Computed values

Within r2SCAN+SOC, the Se_Te defect (site 3 of 3) in Y8Sb3Te4 [C2/m, monoclinic] (1 out of 8) is found to have a density of states N(E) averaged over approximately EF ± 0.4 eV of 0.461 states/eV per atom. Within AM05, the Mn_Mo defect in NbMoSi [P-62m, hexagonal] (16.7% Mn-doped) is found to have a density of states N(E) averaged over approximately EF ± 0.4 eV of 0.435 states/eV per atom. Within GGA-PBEsol, the Rh_Ir defect in Ca2La2Ir [P2/m, monoclinic] (1 out of 6) is found to have a substitution energy E_sub of 0.12 eV. Within GGA-PBEsol, YAuCuIn [F-43m, cubic] is found to have a mean atomic volume of 19.1 Å³ per atom.